PBEsol on HSE06 geometries gives Mn_Ga-O_N in alpha-GaN (charge +1, spin 2, about Cs symmetry, nucleus: Ga with 4 N at 1.94 to 1.98 Å, 3.24 Å from the atom with the most spin) (remark: the isotropic part lacks core polarization) an isotropic ⁶⁹Ga hyperfine coupling a of 18.0 MHz and an axial ⁶⁹Ga hyperfine coupling b (A∥ = a + 2b) of 1.20 MHz. DD-PBE0 on HSE06 geometries predicts that Mg_Ga-N_O in beta-Ga₂O₃ (C2/m, #12) (charge +3, spin 1/2, on the O site with 3 Ga at a mean 1.91 Å and the Ga site with 6 O at a mean 2.00 Å, about C1 symmetry, nucleus: Ga with 6 O at 1.89 to 2.25 Å, 3.01 Å from the atom with the most spin) (remark: the isotropic part lacks core polarization) has an isotropic ⁶⁹Ga hyperfine coupling a of 7.32 MHz and an axial ⁶⁹Ga hyperfine coupling b (A∥ = a + 2b) of 1.00 MHz. r2SCAN on HSE06 geometries gives Ga_As-N_As in zinc-blende GaAs (charge +1, spin 1/2, about C1 symmetry, nucleus: Ga with 3 Ga at 2.46 to 2.56 Å, part of the defect and with the most spin) (remark: the isotropic part lacks core polarization; in a test radical the isotropic part was over 25% off the all-electron value) an isotropic ⁶⁹Ga hyperfine coupling a of -139 MHz and an axial ⁶⁹Ga hyperfine coupling b (A∥ = a + 2b) of 82.5 MHz. r2SCAN on HSE06 geometries predicts that C_O-Ga_Al in α-Al₂O₃ (R-3c, #167) (charge -1, spin 1/2, about C1 symmetry, nucleus: Ga with 1 C at 1.86 Å and 5 O at 1.92 to 2.20 Å, part of the defect, 1.86 Å from the atom with the most spin) (remark: the isotropic part lacks core polarization; in a test radical the isotropic part was over 25% off the all-electron value) has an isotropic ⁶⁹Ga hyperfine coupling a of -116 MHz and an axial ⁶⁹Ga hyperfine coupling b (A∥ = a + 2b) of 9.54 MHz. DD-PBE0 on HSE06 geometries gives Ga_Si-Cᵢ in 4H-SiC (P6₃mc, #186) (4H polytype, charge 0, spin 1/2, on the quasi-cubic site of Si, about Cs symmetry, nucleus: Ga with 5 C at 1.96 to 2.21 Å, part of the defect, 2.2 Å from the atom with the most spin) (remark: the isotropic part lacks core polarization) an isotropic ⁶⁹Ga hyperfine coupling a of -6.63 MHz and an axial ⁶⁹Ga hyperfine coupling b (A∥ = a + 2b) of -1.36 MHz. PBEsol on HSE06 geometries predicts that Cd on Ga's site next to Zn on Ga's site in zinc-blende GaP (F-43m) (charge -1, spin 1/2, about Cs symmetry, nucleus: Ga with 4 P at 2.31 to 2.37 Å, 2.31 Å from the atom with the most spin, mean of 2 alike) (remark: the isotropic part lacks core polarization) has an isotropic ⁶⁹Ga hyperfine coupling a of -24.3 MHz and an axial ⁶⁹Ga hyperfine coupling b (A∥ = a + 2b) of -0.82 MHz. DD-PBE0 on HSE06 geometries predicts that Ga_Al-S_N in wurtzite AlN (charge 0, spin 1/2, about Cs symmetry, nucleus: Ga with 3 N at 1.96 to 1.97 Å, 1 S at 2.36 Å and 1 Al at 2.63 Å, part of the defect and with the most spin) (remark: the isotropic part lacks core polarization) has an isotropic ⁶⁹Ga hyperfine coupling a of 1401 MHz and an axial ⁶⁹Ga hyperfine coupling b (A∥ = a + 2b) of 78.6 MHz. hybrid DFT (HSE06) predicts that Ga_Si-Ga_Si in zinc-blende SiGe (an ordered alloy, charge -1, spin 1/2, about C2v symmetry, nucleus: Ga with 4 Ge at 2.42 to 2.45 Å, part of the defect, 2.44 Å from the atom with the most spin, mean of 2 alike) (remark: the cell is far too small for this state; the isotropic part lacks core polarization) has an isotropic ⁶⁹Ga hyperfine coupling a of -24.6 MHz and an axial ⁶⁹Ga hyperfine coupling b (A∥ = a + 2b) of 20.3 MHz.